Al5C3N (P63/mmc, no. 194), at a temperature of 600 K by r2SCAN → median free path of the heat carriers 6.9 nm, median phonon group velocity (heat-carrying modes) 5.2 km/s, median relaxation time τ of the heat carriers 1.5 ps